NaGe (P21/c): theory against experiment

Density
- calculated, r2SCAN: 3.16 g/cm³
- experiment: 3.09 g/cm³ (monoclinic)
- experiment: 3.14 g/cm³ (monoclinic, X-ray density)